| crystal | symmetry | case | functional | computed smallest direct gap [eV] |
|---|---|---|---|---|
| (101)-oriented Rb2PdBr4Cl2 surface | I4/mmm, no. 139 | 5.9 Å thin film | TASK | 1.541 |
| (010)-oriented CaH2F4 surface | Fddd, no. 70 | 12.6 Å thin film | MS-B86bl | 7.178 |
| Ge2Bi2S5 | P-3m1, no. 164 | 2D sheet, layer number N = 1 | HSE06 | 1.183 |
| (0001)-oriented AcAt3 surface | P63/m, no. 176 | 4.9 Å thin film | HSE06 | 4.019 |
| ordered Hf0.6Zr0.4S0.4Se1.6 | Cm, no. 8 | 2D sheet, 2 monolayers | TM | 0.728 |
| (110)-oriented PbClBr surface | Pnma, no. 62 | 5.9 Å thin film | r2SCAN | 3.919 |
| Cs3IrH6 | Fm-3m, no. 225 | - | HISS+SOC | 4.316 |
| Pb3SnSe4 | - | slab model of the (110) surface, film thickness ~12 Å, {100}-oriented with respect to the parent cubic axes | HISS | 1.290 |
| Zr3Se4Te2 | C2/m, no. 12 | 2D sheet, 2 monolayers | HSE06+D3(BJ) | 0.641 |
| (100)-oriented Y4ScSb5 surface | I4/m, no. 87 | 4.8 Å thin film | HSE06 | 0.763 |
| Ba2SrWO6 | C2/m | (010) surface, 12.0 Å film | HSE06 | 3.881 |
| (11-20)-oriented Ca2TeCl2 surface | P-3m1, no. 164 | 9.0 Å thin film | HSE06 | 3.389 |